Calculated properties

When Mo7Ti (space group #65) ((100) biaxial strain, ε = -2%) is calculated with DFT-PBEsol, the DOS near EF (about ±0.2 eV) is 0.685 states/eV per atom, the strain-induced change in total energy is 19.78 meV per atom and the average of the two in-plane principal stresses (tension taken as positive) is -9.953 GPa.

We ran DFT-PBEsol on Pd5MnAl4 (space group #123) (remark: not the ground state; doubtful) and found that its DOS near EF (about ±0.2 eV) is 0.397 states/eV per atom.

When Bi4Sn3 (space group #215) (external pressure of 2 GPa) is calculated with DFT-PBEsol, the DOS near EF (about ±0.2 eV) is 0.191 states/eV per atom.

We ran DFT-PBEsol on Cu4Ru2NbTa (space group #25) (+2% uniaxial deformation along [001]) and found that its DOS near EF (about ±0.2 eV) is 0.687 states/eV per atom, its strain-induced change in total energy is 2.045 meV per atom and its tension-positive uniaxial stress is 2.478 GPa.

When Cu3Ni5 (space group #65) is calculated with WC, the DOS near EF (about ±0.2 eV) is 1.225 states/eV per atom, the spin polarization near the Fermi level is -48.49 % and the maximum atom-resolved spin moment is 0.455 Bohr magnetons.

We ran HSE06+D3(BJ) on Ta2SiSeTe (space group P3m1) (+2% uniaxial strain along [1-100]) and found that its DOS near EF (about ±0.2 eV) is 0.198 states/eV per atom.

When Si (space group Pm-3m) (+2.25% biaxial strain in the (001) plane) is calculated with optB88-vdW, the DOS near EF (about ±0.2 eV) is 0.470 states/eV per atom and the mean carrier speed at the Fermi energy is 12.61 10⁵ m/s.

We ran DFT (r2SCAN) on Rh3Ti5 (space group #229) and found that its DOS near EF (about ±0.2 eV) is 1.123 states/eV per atom, its G_VRH is 46.04 GPa, its aggregate Young's modulus Y (VRH) is 127.3 GPa, its single-crystal elastic constant C11 is 235.8 GPa, its single-crystal elastic constant C12 is 153.2 GPa and its single-crystal elastic constant C44 is 49.49 GPa.

When V5Se2 (space group #139) is calculated with r2SCAN+SOC, the DOS near EF (about ±0.2 eV) is 0.863 states/eV per atom.

When BiMg6SbN (space group #216) ((001) biaxial strain, ε = +1%) is calculated with DFT (r2SCAN), the DOS near EF (about ±0.2 eV) is 0.426 states/eV per atom, the strain-induced change in total energy is 0.258 meV per atom and the average of the two in-plane principal stresses (tension taken as positive) is 0.209 GPa.

When SrGa2 (space group P6/mmm) (+1.5% uniaxial strain along [1-100]) is calculated with DFT-PBEsol, the DOS near EF (about ±0.2 eV) is 0.457 states/eV per atom, the mean carrier speed at the Fermi energy is 5.392 10⁵ m/s, the strain-induced change in total energy is 1.951 meV per atom and the tension-positive uniaxial stress is 1.685 GPa.

When Ru3LiC (space group #221) is calculated with MS-PBEl, the DOS near EF (about ±0.2 eV) is 1.261 states/eV per atom.

When Ti3As (space group Pm-3n) is calculated with SOGGA, the DOS near EF (about ±0.2 eV) is 1.459 states/eV per atom.

We ran vdW-DF-cx on SnNbS2Se2 (space group #164) and found that its DOS near EF (about ±0.2 eV) is 0.376 states/eV per atom.

We ran DFT (r2SCAN) on Ni3In4Sn (space group P4mm) (+0.75% uniaxial strain along [110]) (remark: doubtful) and found that its DOS near EF (about ±0.2 eV) is 0.464 states/eV per atom.

When RhIrNi2Al4 (space group Pmm2) is calculated with BLYP, the DOS near EF (about ±0.2 eV) is 0.426 states/eV per atom.